Simulation summary

cubic BaRu4Sb12(100) in Im-3, outermost layer BaSb4, subsurface 4 Sb and, on the other side, outermost layer 4 Sb, subsurface 4 Ru
functional: r2SCAN
average surface energy: 0.87 J m-2
mean surface stress (fxx + fyy)/2 (tension positive): 0.0 N/m